Computed values

Tl<sub>2</sub>CS<sub>3</sub> (#15)
functional: DFT (r2SCAN)
mean nearest-neighbour distance of S: 1.714 Å

InAlTeS<sub>2</sub> (#8)
functional: r²SCAN+D3(BJ)
mean nearest-neighbour distance of S: 2.265 Å
mean nearest-neighbour distance of Te: 2.617 Å

K<sub>2</sub>SrZn<sub>2</sub>Se<sub>2</sub>S<sub>2</sub> (#8)
functional: hybrid DFT (HSE06)
mean nearest-neighbour distance of S: 2.363 Å
mean nearest-neighbour distance of Se: 2.472 Å

Ba<sub>2</sub>S<sub>5</sub>O (#5)
functional: hybrid DFT (HSE06)
mean nearest-neighbour distance of S: 1.917 Å

Sn<sub>4</sub>Ge<sub>4</sub>Se<sub>3</sub>STe<sub>4</sub> (#8)
functional: r²SCAN+rVV10
mean nearest-neighbour distance of S: 2.491 Å
mean nearest-neighbour distance of Se: 2.572 Å

BaS<sub>2</sub> (#15)
functional: DFT (PBEsol)
mean nearest-neighbour distance of S: 2.114 Å

Sn<sub>2</sub>Ge<sub>8</sub>Se<sub>3</sub>S<sub>3</sub>Te<sub>4</sub> (#38)
functional: DFT (r2SCAN)
mean nearest-neighbour distance of S: 2.406 Å

ordered LaSe<sub>1.5</sub>S<sub>0.5</sub> (#44)
functional: hybrid DFT (HSE06)
mean nearest-neighbour distance of S: 2.238 Å

HfTeSCl<sub>2</sub> (#8)
functional: r²SCAN+D3(BJ)
mean nearest-neighbour distance of S: 2.414 Å
mean nearest-neighbour distance of Te: 2.414 Å

SrBi2HfS4O2 (P1)
functional: DFT (r2SCAN)
mean nearest-neighbour distance of S: 2.582 Å

ordered EuSe<sub>0.5</sub>S<sub>1.5</sub> (#44)
functional: DFT (PBEsol)
mean nearest-neighbour distance of S: 2.569 Å

Na<sub>8</sub>Mo<sub>2</sub>N<sub>4</sub>SO<sub>3</sub> (#1)
functional: hybrid DFT (HSE06)
mean nearest-neighbour distance of S: 2.326 Å

Cs<sub>2</sub>CaZn<sub>2</sub>Se<sub>2</sub>S<sub>2</sub> (#12)
functional: hybrid DFT (HSE06)
mean nearest-neighbour distance of S: 2.433 Å
mean nearest-neighbour distance of Se: 2.410 Å

Ba<sub>4</sub>Si<sub>2</sub>SeS<sub>7</sub> (#1)
functional: hybrid DFT (HSE06)
mean nearest-neighbour distance of S: 2.120 Å

Cs<sub>6</sub>P<sub>2</sub>Se<sub>5</sub>S (#8)
functional: hybrid DFT (HSE06)
mean nearest-neighbour distance of S: 2.087 Å
mean nearest-neighbour distance of Se: 2.271 Å